Within MS-B86bl, cubic Sr2Au [No. 225] is found to have a density of states within about 0.4 eV of the Fermi energy of 0.965 states/eV per atom. Within DFT-LDA, monoclinic ordered Zr2Se0.5S0.5 [No. 12] is found to have a density of states within about 0.4 eV of the Fermi energy of 0.633 states/eV per atom. Within hybrid DFT (HSE06), Zr2Ti2Ag [Cmme] (2 + 2 superlattice) (remark: doubtful: the cells may differ in a second way, such as a distortion that only some of them made, so their differences needn't come from the stated change) is found to have a density of states within about 0.4 eV of the Fermi energy of 0.752 states/eV per atom. CrV2C [Cmcm] was studied in AM05, where its density of states within about 0.4 eV of the Fermi energy equals 0.694 states/eV per atom. monoclinic Hf4Mo [No. 12] was studied in DFT (PBEsol), where its density of states within about 0.4 eV of the Fermi energy equals 1.013 states/eV per atom. Within DFT (PBEsol), rhombohedral Ta3Ti3Ge2 [No. 148] (2/2 superlattice) is found to have a density of states within about 0.4 eV of the Fermi energy of 1.198 states/eV per atom. tetragonal GdZn2SiGe [No. 123] (1/1 superlattice) was studied in BEEF-vdW, where its density of states within about 0.4 eV of the Fermi energy equals 0.654 states/eV per atom, its spin polarisation in the vicinity of the Fermi level equals -51.68 % and its largest local spin magnetic moment μ_spin equals 6.711 μ_B. monoclinic TaNb3Co2Ni2 [No. 8] (2/2 superlattice) was studied in N12, where its density of states within about 0.4 eV of the Fermi energy equals 0.860 states/eV per atom. tetragonal HfZrTi2Ge2 [No. 99] (1/1 superlattice) was studied in LDA (VWN), where its density of states within about 0.4 eV of the Fermi energy equals 0.818 states/eV per atom. rhombohedral Sc4RuAg2Ga [No. 166] was studied in DFT (r2SCAN), where its density of states within about 0.4 eV of the Fermi energy equals 0.576 states/eV per atom. Within hybrid DFT (HSE06), Heusler TaNi2Al is found to have a density of states within about 0.4 eV of the Fermi energy of 0.390 states/eV per atom, a polycrystalline shear modulus in the Voigt-Reuss-Hill approximation of 71.64 GPa, a polycrystalline Young's modulus (Hill) of 192.8 GPa, a C11 of 264.5 GPa, a C12 of 180.4 GPa and a C44 of 102.4 GPa. Within DFT (r2SCAN), monoclinic ZnRuPt3 [No. 13] (2/2 superlattice) is found to have a density of states within about 0.4 eV of the Fermi energy of 0.954 states/eV per atom. tetragonal Mg2RuCu [No. 123] was studied in rev-vdW-DF2, where its density of states within about 0.4 eV of the Fermi energy equals 0.484 states/eV per atom. tetragonal HfTiRhAu3 [No. 99] (2/2 superlattice) was studied in rMS-RPBEl, where its density of states within about 0.4 eV of the Fermi energy equals 0.515 states/eV per atom. orthorhombic Pd4Ag2ZnHg [No. 51] (2/2 superlattice) was studied in DFT (PBEsol), where its density of states within about 0.4 eV of the Fermi energy equals 0.272 states/eV per atom. tetragonal HfTiFe8Zn2 [No. 115] (2/2 superlattice) was studied in DFT (PBEsol) (remark: doubtful), where its density of states within about 0.4 eV of the Fermi energy equals 0.817 states/eV per atom, its spin polarisation in the vicinity of the Fermi level equals -2.17 % and its largest local spin magnetic moment μ_spin equals 1.599 μ_B. Within DFT (PBEsol), tetragonal Fe3Pd2Pt2Ni [No. 107] (1/1 superlattice) is found to have a density of states within about 0.4 eV of the Fermi energy of 0.874 states/eV per atom, a spin polarisation in the vicinity of the Fermi level of -48.46 %, a largest local spin magnetic moment μ_spin of 3.079 μ_B, a magnetocrystalline anisotropy energy (positive for an easy axis) of 0.435 meV/atom, a uniaxial magnetocrystalline anisotropy constant Ku (positive for easy axis) of 5.291 MJ/m³ and an element-resolved orbital moment for the most magnetic element of 0.073 μ_B. trigonal Zr6CN [No. 149] was studied in r2SCAN+rVV10, where its density of states within about 0.4 eV of the Fermi energy equals 0.741 states/eV per atom. trigonal Ru3As2 [No. 164] was studied in DFT (PBEsol), where its density of states within about 0.4 eV of the Fermi energy equals 0.734 states/eV per atom. tetragonal CaYPd4Si2P2 [No. 99] (1/1 superlattice) was studied in LAK (remark: doubtful: the k-mesh, or the interpolation on it, may be too coarse), where its density of states within about 0.4 eV of the Fermi energy equals 0.391 states/eV per atom. Within DFT-LDA, tetragonal Ni2Al [No. 140] is found to have a density of states within about 0.4 eV of the Fermi energy of 0.744 states/eV per atom. orthorhombic Nb2IrPtSi2 [No. 26] (1/1 superlattice) was studied in DFT (r2SCAN), where its density of states within about 0.4 eV of the Fermi energy equals 0.445 states/eV per atom. Ag2B [P63/mmc] was studied in vdW-DF3-opt1, where its density of states within about 0.4 eV of the Fermi energy equals 0.341 states/eV per atom. Within DFT (PBEsol), HfZrAg2Sn4 [P4mm] is found to have a density of states within about 0.4 eV of the Fermi energy of 0.423 states/eV per atom.